Computed values

BEEF-vdW on rescaled rev-vdW-DF2 geometries gives interstitial hydrogen beneath the stepped Rh(211) surface (H: 1.4 at./nm², strongest-binding site ≤ 2.15 Å deep) (remark: the same calculation in rev-vdW-DF2 missed its lab check on pure metals) an E_abs = E(host + H) − E(host) − ½ E(H2, gas) of 0.36 eV and a relative energy (on-surface hydrogen taken as zero) of 0.74 eV.

RPBE on rescaled rev-vdW-DF2 geometries gives subsurface interstitial H under the ferromagnetic Ni(100) surface (H areal density 1.8 nm⁻², energetically preferred site between 2.15 and 4.3 Å deep) an E_abs = E(host + H) − E(host) − ½ E(H2, gas) of 0.21 eV.

r2SCAN+rVV10 on rescaled rev-vdW-DF2 geometries predicts that F at a subsurface interstitial site of the Si-terminated C49-TiSi2(021) surface (axes a < c < b, 1.2 F atoms/nm², most stable site 2.37 to 4.73 Å deep) (remark: the same calculation in rev-vdW-DF2 missed its lab check on pure metals; the real surface would probably be partly covered by its own adatoms; metastable, as a structure with a displaced host atom lies lower) has an energy change on inserting one F atom into the solid from gaseous HF with evolution of ½ H2 gas (negative if energy is released) of 2.74 eV and a relative energy (on-surface fluorine taken as zero) of 4.14 eV.

BEEF-vdW on rescaled rev-vdW-DF2 geometries gives interstitial P in the Mo(110) subsurface (P: 1.8 at./nm², strongest-binding site ≤ 2.15 Å deep) (remark: the same calculation in rev-vdW-DF2 missed its lab check on pure metals; metastable, as a structure with a displaced host atom lies over 1 eV lower) a formation energy of absorbed P from gas-phase PH3 with 3/2 H2(g) as by-product (negative means exothermic) of 3.96 eV and a relative energy (on-surface phosphorus taken as zero) of 6.30 eV.

r2SCAN+rVV10 on rescaled rev-vdW-DF2 geometries predicts that interstitial sulfur beneath the stepped Ir(211) surface (S: 1.4 at./nm², strongest-binding site ≤ 2.15 Å deep) (remark: the same calculation in rev-vdW-DF2 missed its lab check on pure metals; a host atom moved far off its site) has an absorption energy (S referenced to gas-phase H2S − H2, negative = exothermic) of 1.45 eV and a relative energy (on-surface sulfur taken as zero) of 4.08 eV.

r2SCAN+rVV10 on rescaled rev-vdW-DF2 geometries gives interstitial F in the Ru(10-11) subsurface (F: 1.5 at./nm², strongest-binding site ≤ 2.15 Å deep) (remark: the same calculation in rev-vdW-DF2 missed its lab check on pure metals) an energy change on inserting one F atom into the solid from gaseous HF with evolution of ½ H2 gas (negative if energy is released) of 5.98 eV and a relative energy (on-surface fluorine taken as zero) of 6.74 eV.

r2SCAN+rVV10 on rescaled rev-vdW-DF2 geometries predicts that S at a subsurface interstitial site of the Si-terminated hexagonal-phase MoSi2(10-11) surface (S: 1.4 at./nm², strongest-binding site ≤ 2.15 Å deep) (remark: the same calculation in rev-vdW-DF2 missed its lab check on pure metals; a host atom moved far off its site; metastable, as a structure with a displaced host atom lies over 1 eV lower) has an absorption energy (S referenced to gas-phase H2S − H2, negative = exothermic) of 3.97 eV and a relative energy (on-surface sulfur taken as zero) of 5.57 eV.